Computed values

Within r²SCAN, layered Li₂MnO₃ (C2/m, monoclinic) is found to have a total magnetic moment per atom of 0.00 Bohr magnetons per atom.
trigonal lithium niobium oxide (Li₃Nb₆O₁₁) (P3̄m1, trigonal) was studied in r²SCAN, where its total magnetic moment per atom equals 0.15 Bohr magnetons per atom.
Within HSE, monoclinic F₃ORu (Cc, monoclinic) is found to have a total magnetic moment per atom of 0.00 Bohr magnetons per atom.
olivine-type Ca₂Se₄Si was studied in r²SCAN, where its total magnetic moment per atom equals 0.00 Bohr magnetons per atom.
tetragonal F₄NRb₂Ta (P4mm, tetragonal) was studied in r²SCAN+rVV10, where its total magnetic moment per atom equals 0.00 Bohr magnetons per atom.
Na2SnO2 (P212121) was studied in r²SCAN, where its total magnetic moment per atom equals 0.00 Bohr magnetons per atom.
Within r²SCAN, orthorhombic lanthanum manganese carbide (LaMnC₂) (Amm2, orthorhombic) is found to have a total magnetic moment per atom of 0.58 Bohr magnetons per atom.
orthorhombic AlCl₂NaSe (Ima2, orthorhombic) was studied in r²SCAN, where its total magnetic moment per atom equals 0.00 Bohr magnetons per atom.
Within GGA-PBE, orthorhombic Cs-Na-Y-Bi compound Cs₂NaYBi₂ (Ibam, orthorhombic) is found to have a total magnetic moment per atom of 0.00 Bohr magnetons per atom.
Within r²SCAN+D4, orthorhombic P₄S₃ (Pnma, orthorhombic) is found to have a total magnetic moment per atom of 0.00 Bohr magnetons per atom.
pyrochlore Cd₂O₇Os₂ was studied in r²SCAN, where its total magnetic moment per atom equals 0.00 Bohr magnetons per atom.
triclinic lithium cobalt oxide (LiCoO₂) (P1̄, triclinic) was studied in r²SCAN, where its total magnetic moment per atom equals 0.20 Bohr magnetons per atom.
Ti3Nb2Ge3 (P63/mcm) was studied in r²SCAN, where its total magnetic moment per atom equals 0.00 Bohr magnetons per atom.
rhombohedral sodium manganese antimonide (Na₂Mn₅Sb₄) (R3̄m, rhombohedral) was studied in r²SCAN (remark: the magnetic order is undecided), where its total magnetic moment per atom equals 0.45 Bohr magnetons per atom.
Within r²SCAN, orthorhombic potassium lithium europium phosphide (KLi₄Eu₂P₄) (Immm, orthorhombic) is found to have a total magnetic moment per atom of 1.18 Bohr magnetons per atom.
monoclinic cesium beryllium platinum selenide (Cs₂Be₂PtSe₄) (C2/m, monoclinic) was studied in r²SCAN, where its total magnetic moment per atom equals 0.00 Bohr magnetons per atom.
Within GGA-PBE, Sr2SiO4 (I4/mmm) is found to have a total magnetic moment per atom of 0.00 Bohr magnetons per atom.
Within GGA-PBE, monoclinic F₅IPbSn₂ (Cm, monoclinic) is found to have a total magnetic moment per atom of 0.00 Bohr magnetons per atom.
cubic thallium manganese bromide (Tl₄MnBr₆) (Im3̄m, cubic) was studied in r²SCAN+U+rVV10, where its total magnetic moment per atom equals 0.00 Bohr magnetons per atom.
tetragonal C₆CuFeN₆Rb₂ (I4/mmm, tetragonal) was studied in r²SCAN, where its total magnetic moment per atom equals 0.06 Bohr magnetons per atom.
tetragonal iron aluminum silicide (Fe₂Al₂Si) (I4/mmm, tetragonal) was studied in GGA-PBEsol, where its total magnetic moment per atom equals 0.00 Bohr magnetons per atom.
orthorhombic radium strontium chloride (Ra₂SrCl₆) (Immm, orthorhombic) was studied in r²SCAN+rVV10, where its total magnetic moment per atom equals 0.00 Bohr magnetons per atom.
rhombohedral iron chromium oxide (Fe₃CrO₆) (R32, rhombohedral) was studied in HSE, where its total magnetic moment per atom equals 0.00 Bohr magnetons per atom.
monoclinic thallium vanadium fluoride (TlVF₄) (P2₁/m, monoclinic) was studied in r²SCAN+U, where its total magnetic moment per atom equals 0.00 Bohr magnetons per atom.
Within r²SCAN, tetragonal barium copper germanide (BaCu₂Ge₂) (I4/mmm, tetragonal) is found to have a total magnetic moment per atom of 0.00 Bohr magnetons per atom.
Within r²SCAN+rVV10, orthorhombic rubidium sulfide (Rb₄S₃) (Pmmm, orthorhombic) is found to have a total magnetic moment per atom of 0.00 Bohr magnetons per atom.
cubic La-Pd-Bi compound La₃Pd₃Bi₄ (I4̄3d, cubic) was studied in r²SCAN, where its total magnetic moment per atom equals 0.00 Bohr magnetons per atom.
Within HSEsol, monoclinic calcium copper scandium sulfide (CaCuScS₃) (P2₁/m, monoclinic) is found to have a total magnetic moment per atom of 0.00 Bohr magnetons per atom.
Within rev-vdW-DF2, hexagonal SeTaTe (P6₃mc, hexagonal) (remark: the magnetic order is undecided) is found to have a total magnetic moment per atom of 0.11 Bohr magnetons per atom.
orthorhombic cobalt zinc germanide (CoZnGe) (Pnma, orthorhombic) was studied in r²SCAN, where its total magnetic moment per atom equals 0.00 Bohr magnetons per atom.
Within r²SCAN, MnNi3N (P4/mmm) is found to have a total magnetic moment per atom of 1.01 Bohr magnetons per atom.
AgCa2LaSe4 (I4/mmm) was studied in r²SCAN, where its total magnetic moment per atom equals 0.00 Bohr magnetons per atom.